{"compound": "wurtzite AlN", "space_group": "P63mc", "system": "Li on Al's site, charge 0, spin 1, about Cs symmetry, nucleus: Al with 4 N at 1.87 to 1.89 Å, 1.89 Å from the atom with the most spin", "method": "DD-PBE0 on HSE06 geometries", "aluminum-27 nuclear quadrupole coupling eQV_zz/h [MHz]": 3.96, "net spin within the atom's Voronoi cell [electrons]": -0.001}
{"compound": "corundum (Al2O3)", "system": "V_O-Ca_Al complex, charge 0, spin 1/2, about C1 symmetry, nucleus: Al with 5 O at 1.83 to 1.96 Å, with the most spin", "method": "PBEsol on HSE06 geometries", "remark": "the sign means little, as η is near 1", "aluminum-27 nuclear quadrupole coupling eQV_zz/h [MHz]": 3.00}